{"compound": "clean (110) surface of molybdenum", "system": "surface Mo atom (bonded to 10 Mo, and to Cl of the adsorbate; level with the adsorbate-free surface's top heavy atom; one of 6 alike) beside reacted SOCl2 (split into S (on Mo), O (on Mo) and 2 × Cl (on Mo)), adsorbate coverage of 0.89 per nm²", "method": "r²SCAN+rVV10", "remark": "other products may be lower", "minimum Mo–Mo bond length [Å]": 2.61, "longest Mo–Mo bond length [Å]": 3.17, "d(Mo–Cl_ads) [Å]": 2.56}